- L10 CrPt, u: 2.3, j: 0.7, double counting: fixed, bands: pbesol, kelvin: 600: PBEsol+DMFT at 600 K with U = 2.3 eV, J = 0.7 eV and a fixed double counting percentage of magnetic-ion-derived states at the poorer edge of the DMFT gap E_g, reported as 0 if E_g is zero or set by a wide band 0.00 %
- Lu6Mn23 (space group Fm-3m), (100) surface plane: DFT (r2SCAN) surface energy 1.62 J m-2
- Y2Co3Al9 (space group Cmcm): DFT (r2SCAN) bulk modulus K 120 GPa
- LiBeAs (space group P4/nmm): diffusion Monte Carlo on cohesion (with LDA's fixed nodes) cohesive energy E_coh from diffusion quantum Monte Carlo 3.18 eV/atom
- InAl2N3 (space group Cmc21): evGW0 from r2SCAN minimum direct band gap (evGW0) 4.06 eV
- Zr2Ge (space group Pnma): DFT (r2SCAN) (remark: the magnetic order is undecided) net magnetization 0.23 μ_B/atom
- SrAu2Se2 (space group I41/amd): r2SCAN+rVV10 shear modulus G 9 GPa, E 26 GPa
- SiO2 (space group C2/m): hybrid DFT (HSE06) calculated electronic band gap 7.35 eV [measured: SiO2 (α-quartz, P3121): band gap 8.9 eV]
- MnFe5 (space group P4/mmm), (203) surface plane: DFT (r2SCAN) surface energy 2.37 J m-2
- stannite-type CuZn2GaS4: the RPA on formation and cohesion (on r2SCAN's orbitals) cohesive energy E_coh from ACFDT-RPA 3.27 eV/atom, formation energy in the random phase approximation -0.88 eV/atom
- K3CoI5 (space group Pnma): r2SCAN+U+rVV10 V/N 39.6 A^3/atom
- MgBe2Te3 (space group Cc): hybrid DFT (HSE06) calculated min. direct gap 3.13 eV, calculated band gap with SOC 2.50 eV
- NaFe2GeN (space group Cmcm), (112) surface plane: DFT (r2SCAN) E_vac − E_F 4.02 eV
- Gd2TeO6 (space group P212121): hybrid DFT (HSE06) calculated min. direct gap 5.28 eV, volumetric mass density 7.27 g/cm3, decomposition energy ΔE_d (compound minus competing phases) -140 meV/atom
- γ-P3N5 (space group Imm2): hybrid DFT (HSE06) calculated electronic band gap 4.13 eV [measured: P3N5 (amorphous): optical gap 5.1 eV (film, approximate value)]
- hexagonal FeGe: r2SCAN with spin-orbit coupling in second variation orbital moment m_L of the most magnetic atom calculated with r²SCAN 0.045 μB